When romarchite (tin(II) oxide) is calculated with hybrid DFT (HSE06), the computed smallest direct gap is 2.58 eV and the computed fundamental gap including spin–orbit effects is 0.27 eV. In the lab, it shows a smallest direct gap of 2.5 eV and a band gap of 0.7 eV. When orthorhombic silver magnesium fluoride AgMg2F5 (space group #63) is calculated with hybrid DFT (HSE06), the formation energy from the elements is -3.01 eV atom⁻¹. When orthorhombic MnCuGa intermetallic (space group #74) is calculated with DFT (r2SCAN), the average volume per atom is 13.8 A^3/atom. We ran AMSET (on r²SCAN's bands) on tetragonal copper indium aluminum selenide Cu2InAlSe4 (space group #82) and found that its μn in the cell is 936.3 cm²/Vs and its hole mobility in the cell is 27.8 cm²/Vs. When monoclinic Ca2AuZn3 intermetallic (space group #8) is calculated with DFT (r2SCAN), the average volume per atom is 20.9 A^3/atom. We ran DFT (r2SCAN) on a (001)-oriented monoclinic Ca2Cs2TeO6 surface (space group #12) (remark: may be polar) and found that its surface energy is 1.30 J m⁻². When monoclinic Cu2SiS3 (space group Cc) is calculated with DFT (r2SCAN), the theoretical density is 3.99 g/cm^3, the decomposition energy (negative if stable) is 6 meV/atom and the E_coh is 4.10 eV atom⁻¹. Measurements on it find a density of 3.63 g/cm³ (low-temperature). When Ba2GaSbS5 (space group Pnma) is calculated with r²SCAN+rVV10, the formation energy from the elements is -1.53 eV atom⁻¹. When a (211)-oriented FeB-type zirconium monogermanide surface is calculated with DFT (r2SCAN), the E_vac − EF is 3.78 eV. We ran r²SCAN+rVV10 on monoclinic barium calcium phosphide Ba2CaP2 (space group #14) and found that its average volume per atom is 33.1 A^3/atom. We ran DFT (r2SCAN) on cubic barium metastannate and found that its ion-clamped dielectric constant (r²SCAN) is 4.35. In experiments on it, the electronic permittivity is 3.3 (single crystal, 298 K, flux-grown). When NaGaTe2 (space group I4/mcm) is calculated with r²SCAN+rVV10, the exothermicity of the O2 uptake reaction is 5.93 eV per molecule and the O2 mass uptake (step 1) is 0.9 %.